Calculated properties

crystal  space group  system  theory  remark  minimum incident Xe ion energy to transfer the threshold displacement energy (any surviving defect) [eV]  minimum electron kinetic energy to reach the recoil threshold for any residual lattice damage [keV]
disilicon dinitride oxide  -  O primary knock-on atom (PKA), sinoite-type, a > b > c, coordinated by 2 Si, 200-atom cell, T = 0 K, initial velocity along [-0.25 0.08 -1], 75° from a bond vector toward a neighbor, aimed to miss the Si atom 4.8 Å ahead by 0.5 Å  r²SCAN molecular dynamics  this method missed its lab check in oxides; from the kinematics of one head-on collision with a free atom  26.9  70.9
carbon  Fd-3m  C primary knock-on atom (PKA), [-0.04 -0.73 1] recoil in a 184-atom cell at 0 K, 4-fold C coordination, launched 35° from the vector to a bonded neighbour, initial line of flight passing 0.4 Å from the C atom 2.5 Å ahead  r²SCAN molecular dynamics  not checked against measurements; from the kinematics of one head-on collision with a free atom  84.6  127
silicon  Fd-3m  Si primary knock-on atom (PKA), [0.72 1 0.27] recoil in a 144-atom cell at 0 K, 4-fold Si coordination, launched 24° from the vector to a bonded neighbour, initial line of flight passing 1.0 Å from the Si atom 2.1 Å ahead  r²SCAN molecular dynamics  not checked against measurements; may be too low, as the damage wasn't relaxed; from the kinematics of one head-on collision with a free atom  33.9  209
gallium arsenide  F-43m  As primary knock-on atom (PKA), [1 0.08 0.09] recoil in a 144-atom cell at 0 K, 4-fold Ga coordination, launched 55° from the vector to a bonded neighbour, initial line of flight passing 1.5 Å from the Ga atom 4.5 Å ahead  r²SCAN molecular dynamics  not checked against measurements; from the kinematics of one head-on collision with a free atom  14.8  349
Si3N4  -  recoiling N atom, β-Si3N4 structure, on a threefold axis, bonded to 3 Si, 182-atom cell at 0 K, kicked along [-0.81 1 -0.19 -0.42], 18° from pointing at a bonded neighbour, on a line that passes 0.6 Å from the Si atom 1.6 Å ahead  r²SCAN molecular dynamics  not checked against measurements; from the kinematics of one head-on collision with a free atom  89.3  170